At the scalar-relativistic MP2 level, a single gas-phase pair of neutral K and Ca atoms (spin-polarized (unrestricted), lowest state found) (remark: unlike r2SCAN's) shows a net number of unpaired spins (0.25 Å apart) of 1, a net number of unpaired spins (0.7 Å apart) of 1 and a net number of unpaired spins (1.1 Å apart) of 1.

At the TASK level, a Si vacancy with added H near the interface of SiO2 on Si(001) (model 3) (d_int = 3.4 Å (in Si, from interface #1)) (remark: one site in one model; includes a wider rearrangement of the stack; the same calculation in HSE06 missed its lab check) shows a transition level above valence band of Si (0/-1) of 0.17 eV.

At the r2SCAN+rVV10 level, the 8-formula-unit perovskite SrHfO3 cell containing 2 Nb in place of Hf and 1 vacant Sr site (lowest-energy configuration found, zero stress, space group P1) (remark: not checked against measurements) shows a share of O in the valence band edge of 0.96, a share of Nb in the conduction band edge of 0.59, a share of Hf in the conduction band edge of 0.25, a share of O in the conduction band edge of 0.11 and a share of Sr in the conduction band edge of 0.05.

At the transition-state theory with Eckart tunneling on PBE0-D3(BJ)//ωB97X-D3(BJ) level, the gas-phase oxidative addition Ru(dmbd)(CO)2 + SiH2Cl2 → Ru(SiH2Cl)(dmbd)Cl(CO)2 (dmbd: 2,3-dimethylbutadiene) (remark: the same calculation in ωB97M-V missed its lab check on rates; part of the path wasn't followed, so the barrier may be higher; overstated, as the saddle lies below the reactants; may be far slower at low pressure) shows a log10 of the rate constant in cm³ molecule⁻¹ s⁻¹ (100 °C, high-pressure limit) of -15.6, a log10 of the rate constant in cm³ molecule⁻¹ s⁻¹ (200 °C, high-pressure limit) of -15.8, a log10 of the rate constant in cm³ molecule⁻¹ s⁻¹ (300 °C, high-pressure limit) of -15.8 and a log10 of the rate constant in cm³ molecule⁻¹ s⁻¹ (400 °C, high-pressure limit) of -15.8.

At the rev-vdW-DF2 level, Mo in place of one Si atom 4.5 Å below the Si-terminated hexagonal MoSi2(10-11) surface (remark: this method missed its lab check on pure metals) shows a substitution energy (Mo taken from solid Mo, Si returned to solid Si) of 2.26 eV.

According to r2SCAN with HSE06 band edges, a Co atom occupying a Si lattice site in 4H-carborundum in P6_3mc, no. 186 (Wyckoff 2b site, 4-fold coordinated by C, mean neighbour distance 1.89 Å) (remark: such peaks were too low in GaN; this method missed its lab check on levels) has an emission peak if radiative (hole capture at charge -1) of 1.44 eV.

At the harmonic transition-state theory on rev-vdW-DF2 level, the reaction SiCl4* → SiCl3* + Cl* on Si-terminated C54-TiSi2(111) (remark: this method missed its lab check on barriers) shows a log10 of the forward rate constant in s⁻¹ (200 °C) of 6.1, a log10 of the forward rate constant in s⁻¹ (300 °C) of 7.2, a log10 of the forward rate constant in s⁻¹ (400 °C) of 8.0, a log10 of the backward rate constant in s⁻¹ (300 °C, per site at unit coverages) of 0.5 and a log10 of the reaction probability per collision from the gas (300 °C) of -5.6.

According to HSE06 + Boltzmann transport with a constant mean free path, the Li-La-Bi compound LiLaBi2 in P4/nmm, no. 129 (relaxed using the r2SCAN functional) (remark: the same calculation in r2SCAN missed its lab check; without dispersion, so weakly bound layers or chains may lie too far apart; so anisotropic that a polycrystal's value can lie far from the mean) has an ordinary weak-field Hall coefficient at 295 K (negative if electron-like) (field along a) of -19.6 ×10⁻¹⁰ m³/C, an ordinary weak-field Hall coefficient at 295 K (negative if electron-like) (field along c) of 5.45 ×10⁻¹⁰ m³/C and an ordinary weak-field Hall coefficient at 295 K (negative if electron-like) (averaged over directions) of -11.3 ×10⁻¹⁰ m³/C.

At the CCSD(T)//ωB97X-D3(BJ) level, gaseous HI (name: hydrogen iodide) (remark: not checked against measurements) shows an adiabatic ionization energy of 10.21 eV and an adiabatic electron affinity (the anion is in loosely held pieces) of 0.13 eV.

According to r2SCAN+rVV10//rev-vdW-DF2, SiH/Mo5Si3(110) adlayer system with Si termination (1.01 nm² surface supercell) (remark: not checked against measurements; at best metastable in rev-vdW-DF2) has a mean formation energy per adsorbate (17.9 per nm², against SiH4(g) and H2(g)) of 0.27 eV.

According to r²SCAN, an O atom (bonded to 3 Ga; 2.46 Å from the defect) at an O vacancy holding one H (charge -1; as H on metal; the missing O was bonded to 3 Ga; nearest metals Ga at 1.3 Å, Ga at 1.6 Å, Ga at 2.6 Å, Ga at 3.5 Å and Ga at 3.5 Å) in amorphous Ga2O3 (remark: not checked against measurements; a learned potential made the glass; metals trap two of the electrons, and in HSE06 such forms are almost never as stable as charge +1; without the cell's charged background, about 0.2 eV higher per unit of positive charge; with the core hole its sign may differ) has an initial-state O 1s binding-energy shift (relative to its element's mean in the defect-free film) of -0.67 eV and an initial-state O 1s binding-energy shift (relative to the same atom without the defect) of -0.02 eV.

According to r²SCAN, niobium(IV) carbide(111) in Fm-3m, no. 225 (Nb atom 0.96 Å below the topmost atom on the C-terminated face of a relaxed 15.5 Å thick (1×1) slab, opposite face Nb-terminated, cleaved between planes 1.29 Å apart) has an outward displacement from the bulk site of 0.13 Å, a lateral displacement from the bulk site of 0.00 Å, a Bader charge of 1.88 e and a shortest Nb-C distance of 2.066 Å.

According to harmonic transition-state theory on rev-vdW-DF2, SiI3(ad) → SiI2(ad) + I(ad) on Co/Si-terminated CoSi(100) precovered with 7.7 × 10¹⁴ O atoms/cm² (1.17 nm² surface supercell) (remark: this method missed its lab check on clean surfaces' barriers; the surface itself rearranges; the layer rearranges into a lower form than its reference; the layer rearranges into a higher form than its reference, and a lower one may exist; the layer has a lower arrangement that the search missed; the saddle has no imaginary mode on a rigid slab; may be too fast, as any rise to the separated fragments isn't counted) has a log10 of the backward rate constant in s⁻¹ (300 °C, per site at unit coverages) of 5.2.

At the ωB97M-V without VV10//ωB97X-D3(BJ) level, gaseous AlF(NH2)2 (name: diamidofluoroaluminium) shows a dipole moment of 2.32 D.

According to CCSD(T)//ωB97X-D3(BJ), the gas-phase dissociative ionization e⁻ + SiH2(SMe) → SiH(SMe)⁺ + H + 2 e⁻ (remark: not checked against measurements) has a thermochemical threshold energy at 0 K of 10.74 eV.

According to harmonic transition-state theory on RPBE//rev-vdW-DF2, Mo(NH3)F* dissociation to Mo(NH3)* and F* on the Mo/N termination of β-Mo2N(001) (remark: a lower minimum than the products' lies just after the saddle) has a log10 of the backward rate constant in s⁻¹ (300 °C, per site at unit coverages) of 8.2.

At the ωB97M-V//ωB97X-D3(BJ) level, gaseous B(CF3)Cl2 (name: dichloro(trifluoromethyl)borane) shows a B 2p share of the extra electron's orbital in the relaxed anion of 47 %, a Cl 3p share of the extra electron's orbital in the relaxed anion of 20 %, a B 2s share of the extra electron's orbital in the relaxed anion of 12 %, a share of the extra electron's orbital in the relaxed anion that lies outside the free atoms' occupied shells of 15 % and a root-mean-square radius of the extra electron's orbital in the relaxed anion of 1.7 Å.

According to r²SCAN, an O atom (bonded to 3 Ga; 3.75 Å from the defect) at interstitial H (charge +1; as a hydroxyl; nearest metals Zn at 2.2 Å, Zn at 2.4 Å, Zn at 2.5 Å, Ga at 2.7 Å and Zn at 2.9 Å) in a-GaZnO (Ga:Zn = 2:1) (remark: not checked against measurements; a learned potential made the glass; without the cell's charged background, about 0.2 eV higher per unit of positive charge; with the core hole its sign may differ) has an initial-state O 1s binding-energy shift (relative to its element's mean in the defect-free film) of 0.39 eV and an initial-state O 1s binding-energy shift (relative to the same atom without the defect) of -0.03 eV.

According to r2SCAN ΔSCF on r2SCAN+rVV10 geometries, a Cl atom (bonded to Mo, and to W of the surface; one of 2 alike) of intact adsorbed MoCl5 on bare W(110) (coverage 0.88 per nm²) (remark: its lab check passed, but had no case like this; may be in another magnetic state; at best metastable, as a reacted form is lower) has a core-level Cl 2p3/2 binding energy (from the Fermi level, calibrated to one measured line) of 198.60 eV.

According to ωB97M-V/C-PCM//B3LYP-D4, the reaction in which H2O2 in water oxidizes the silicon–germanium bond of the SiGe model cluster Si(GeH3)F2-GeH3 (extra explicit H2O: 3, etchant: 1 mol/L, reaction type: multistep oxidation) (remark: this method missed its lab check; ωB97M-V's barriers for Ge and SiGe are far above those from measured etch rates) has a Gibbs energy barrier at 25 °C (largest rise from the reactants or any minimum reached first) of 85.8 kJ/mol and a log10 of the Eyring rate per bond in s⁻¹ (25 °C, 1 mol/L of etchant) of -2.2.

According to one-shot HSE06 on r2SCAN+rVV10 orbitals and geometries, a t-HfO2 (100) slab in vacuum (P42/nmc, 8 cation layers) (3 adsorbed HF per face per 37 Å² surface unit cell, indices based on a 3.6 × 3.6 × 5.2 Å unit cell) (remark: not checked against measurements) has an energy of the crystal that it was cut from relative to the bulk monoclinic (P21/c) phase of 155.5 meV per cation.

According to transition-state theory on r2SCAN+rVV10, the reaction Ru(EtCp)2 → C14H17Ru* + H* (by C-H scission; Ru(EtCp)2 = bis(ethylcyclopentadienyl)ruthenium) at a full inhibitor layer of (dimethylamino)trimethylsilane (bound by SiMe3(NMe2) → SiC5H14N* + ½ H2; 2.0 per nm²), less one molecule per cell, on clean (0001) surface of cobalt (surface cell area 1.47 nm², p = 10 Pa) (remark: not checked against measurements; assumes that the H is carried off; the top may be a constrained point on the way into the layer; with estimated vibrations) has a log10 of the net rate per site in s⁻¹, ignoring competing reactions (150 °C) of 0.7, a log10 of the net rate per site in s⁻¹, ignoring competing reactions (250 °C) of 0.5 and a log10 of the net rate per site in s⁻¹, ignoring competing reactions (350 °C) of 0.2.

According to RPBE ΔSCF on r2SCAN+rVV10 geometries, a surface Mo atom (bonded to O and 10 Mo, and to Cl of the adsorbate; 1.1 Å below the adsorbate-free surface's top heavy atom; one of 4 alike) beside the adsorbed product of the step TiCl4 → TiCl3* + Cl* on Mo(110) slab with a p(2×1) array of O adatoms in threefold-coordinated hollows (½ monolayer) (surface concentration Γ = 0.89 nm⁻²) (remark: its lab check passed, but had no case like this; the product may have lower forms) has a core-level Mo 3d5/2 binding energy (from the Fermi level, calibrated to one measured line) of 228.00 eV and a core-level Mo 3d5/2 binding-energy shift (relative to the substrate's own line) of 0.10 eV.

At the transition-state theory on rev-vdW-DF2//r2SCAN+rVV10 level, the reaction AlCl3(g) → AlCl2* + Cl* (dissociative adsorption) at the two atoms of one dimer (bare Si and bare Si) on otherwise passivated Si(001)-(2×1):Cl surface (2.36 nm² surface cell) (remark: r2SCAN+rVV10 missed its lab check on barriers) shows a log10 of the rate constant of crossing the barrier in s⁻¹ (from the adsorbed state, 400 °C) of 11.9, a log10 of the rate constant of crossing the barrier in s⁻¹ (from the adsorbed state, 600 °C) of 12.0, a log10 of the rate constant of crossing the barrier in s⁻¹ (from the adsorbed state, 800 °C) of 12.1 and a log10 of the rate constant of crossing the barrier in s⁻¹ (from the adsorbed state, 1000 °C) of 12.2.